anatase titanium dioxide [I41/amd], Si substitutional on O by r2SCAN with HSE06 band edges (remark: a charge may not be stable; an unsure finite-size correction; the host's gap is unsure) → transition level above valence band (+6/+4) 3.46 eV, transition level below conduction band (+6/+4) 0.17 eV
amorphous SiO_x network with stoichiometry x = 1.75 (represented by Si40O70), reaction Si-Si + HF → Si-F + H-Si of one molecule with one Si-Si bond, at one representative 2.32 Å bond, attacked Si coordinated to 3 O and 1 Si, leaving Si coordinated to 2 O and 2 Si at 106°, 106° and 117° to that bond by r2SCAN+rVV10 (remark: barely checked against measurements; the glass is a bond-switching model; other bonds change too; probably about 0.2 eV too low, to judge by coupled cluster on molecules) → transition-state energy (relative to the free gas and the empty glass) 1.77 eV, activation barrier (from the molecule's lowest state beside the bond) 1.86 eV
Mo((CH3)3CN)2(HN(CH3)2)N adsorbed on Mo/N-terminated β-Mo2N(001) by optB88-vdW//rev-vdW-DF2 (remark: the same calculation in rev-vdW-DF2 missed its lab check; the program warned about an electronic state) → formation energy (against Mo(s), CH4(g), NH3(g) and H2(g)) 4.12 eV
Li2AgSn intermetallic [Fm-3m], cell and coordinates from the r²SCAN meta-GGA by HSE06 + Boltzmann transport with a constant relaxation time (remark: the same calculation in r2SCAN missed its lab check on Hall coefficients for a constant mean free path; the lattice has imaginary phonons at 295 K in one or more functionals) → ordinary weak-field Hall coefficient at 295 K (negative if electron-like) 0.702 ×10⁻¹⁰ m³/C
2-atom W cluster on β-Si3N4(10-10) with 4.5 NH2 and 4.5 NH per nm², unreacted with the surface by HSE06+D3(BJ)//r2SCAN+rVV10 (remark: the same calculation in r2SCAN+rVV10 missed its lab check; may include a change of the surface itself) → energy of the heaped or upright form less the flat-lying form -0.30 eV
(Lu, Nb)-codoped t-HfO2 (P42/nmc) with dopants on 3.12% and 3.12% of cation sites, respectively, stress-free, Hf30LuNbO64 SQS supercell, one configuration by r2SCAN+rVV10 (remark: not checked against measurements) → Hill bulk modulus 202 GPa, Hill shear modulus 64 GPa
H-terminated InP(001)-(2×2), reaction In(CH3)3(g) + H* → In(CH3)2* + CH4(g) (exchange with a surface group; the molecule's C atom bonds to the surface group's H atom, and the rest of the molecule stays on the surface) at a surface P atom, one H per dimer, 1.39 nm² cell by r2SCAN+rVV10 (remark: not checked against measurements) → adsorption energy before reaction (negative if bound) -1.01 eV, reaction energy (from the separated reactants to the separated products) -1.75 eV, reaction energy (from the separated reactants to the adsorbed products, before desorption) -1.33 eV
Si in place of Al at the 180° domain wall on (21-30) in wurtzite AlN, an IDB* with a kink every 2½ cells, whose step moves those kinks, charge +1, one defect per 123 Å² of wall by LDA on r2SCAN+rVV10 geometries (remark: not checked against measurements; uncorrected for its images' field, which can attract the wall) → binding energy to the wall (positive if they attract) 0.096 eV, size of its energy difference between the two domains 0.000 eV